Simulation summary

At the r2SCAN+rVV10 level, amorphous Ta0.87Sc0.13O2.37 (remark: a learned potential made the glass) shows a density of 7.138 g/cm³, a Young's modulus of 95.1 GPa, a mean coordination of the cations of 5.72, a mean bond length of 1.985 Å and a formation energy of -3.10 eV/atom.
According to r2SCAN with HSE06's shift, amorphous Si50Al30Ca10Mg10 oxynitride with 30% N (remark: a learned potential made the glass) has a computed Tauc gap of 5.25 eV and a refractive index at 633 nm of 1.728.
At the r2SCAN+rVV10 level, amorphous Sb46Ge5Te31Se18 (remark: a learned potential made the glass) shows a density of 5.759 g/cm³, a Young's modulus of 23.2 GPa, a mean coordination of 2.78, a mean bond length of 2.817 Å and a formation energy of -0.0234 eV/atom.
At the r2SCAN+rVV10 level, amorphous Si0.66B0.34O1.83 (remark: a learned potential made the glass) shows a density of 2.078 g/cm³, a Young's modulus of 47.6 GPa, a mean coordination of the cations of 3.65, a mean bond length of 1.547 Å and a formation energy of -2.83 eV/atom.
At the r2SCAN level, amorphous In70Al16W14 oxide (remark: a learned potential made the glass) shows a static dielectric constant of 15.8.
According to r2SCAN+rVV10, amorphous Ba0.36Al0.35Hf0.29O1.465 (remark: a learned potential made the glass) has a density of 5.714 g/cm³, a Young's modulus of 72.4 GPa, a mean coordination of the cations of 5.58, a mean bond length of 2.301 Å and a formation energy of -3.38 eV/atom.
According to r2SCAN+rVV10, amorphous In49Ga32Mg12Zn7 oxide (remark: a learned potential made the glass) has a density of 5.998 g/cm³, a Young's modulus of 111 GPa, a mean coordination of the cations of 5.13, a mean bond length of 2.061 Å and a formation energy of -1.95 eV/atom.
According to r2SCAN with HSE06's shift, amorphous Ta0.4Nb0.3Ti0.3O2.35 (remark: a learned potential made the glass) has a computed Tauc gap of 4.16 eV and a refractive index at 633 nm of 2.219.
According to r2SCAN+rVV10, amorphous Sb49Ge8S26Se17 (remark: a learned potential made the glass) has a density of 4.885 g/cm³, a Young's modulus of 23.5 GPa, a mean coordination of 2.72, a mean bond length of 2.625 Å and a formation energy of -0.0964 eV/atom.
At the r2SCAN level, amorphous B18Co82 (remark: a learned potential made the glass) shows a density of 8.416 g/cm³, a mean coordination of 12.3, a mean bond length of 2.413 Å and a formation energy of 0.0540 eV/atom.
At the r2SCAN with HSE06's shift level, amorphous Zn66Si17W11Sn6 oxide (remark: a learned potential made the glass) shows a computed Tauc gap of 3.87 eV and a refractive index at 633 nm of 1.906.
According to r2SCAN with HSE06's shift, amorphous Hf0.54Zr0.46O2 (remark: a learned potential made the glass) has a computed Tauc gap of 5.23 eV and a refractive index at 633 nm of 2.127.
At the r2SCAN level, amorphous Ge49S21Se30 (remark: a learned potential made the glass) shows a static dielectric constant of 18.9.
According to HSE06, amorphous Ge22Te78 (remark: a learned potential made the glass) has a computed gap without tail states of 1.27 eV.
At the r2SCAN level, amorphous Co38B25Ga19Ni18 (remark: a learned potential made the glass) shows a density of 8.015 g/cm³, a mean coordination of 11.6, a mean bond length of 2.402 Å and a formation energy of -0.0808 eV/atom.
At the r2SCAN+rVV10 level, amorphous N39O5Si56 (mass density 2.488 g cm⁻³) (remark: a learned potential made the glass) shows a Young's modulus of 162 GPa, a mean coordination of 3.46, a mean bond length of 1.921 Å, a formation energy of -0.805 eV/atom and a pressure of -4.2 GPa.
According to r2SCAN+rVV10, amorphous In0.78Al0.13Mg0.09O1.455 (remark: a learned potential made the glass) has a density of 6.182 g/cm³, a Young's modulus of 110 GPa, a mean coordination of the cations of 5.39, a mean bond length of 2.109 Å and a formation energy of -2.05 eV/atom.
According to r2SCAN with HSE06's shift, amorphous Si81Zr10B9 oxynitride with 16% N (remark: a learned potential made the glass) has a computed Tauc gap of 5.22 eV and a refractive index at 633 nm of 1.607.
According to r2SCAN, amorphous Al61Si39 oxide (remark: a learned potential made the glass) has a static dielectric constant of 6.29.
At the r2SCAN+rVV10 level, amorphous Ge85Si10La5 oxide (remark: a learned potential made the glass) shows a density of 3.843 g/cm³, a Young's modulus of 56.0 GPa, a mean coordination of the cations of 4.26, a mean bond length of 1.808 Å and a formation energy of -1.93 eV/atom.
According to r2SCAN, amorphous As7S33Se60 (remark: a learned potential made the glass) has a static dielectric constant of 6.72.
At the r2SCAN level, amorphous Si37Te63 (remark: a learned potential made the glass) shows a static dielectric constant of 11.7.
At the r2SCAN+rVV10 level, amorphous Ge32Te58Se10 (remark: a learned potential made the glass) shows a density of 5.228 g/cm³, a Young's modulus of 20.8 GPa, a mean coordination of 2.70, a mean bond length of 2.634 Å and a formation energy of 0.0229 eV/atom.
At the r2SCAN+rVV10 level, amorphous B63H27N10 at 2.387 g/cm³ (remark: a learned potential made the glass) shows a Young's modulus of 331 GPa, a mean coordination of 5.57, a mean bond length of 1.722 Å, a formation energy of 0.00397 eV/atom and a pressure of 20 GPa.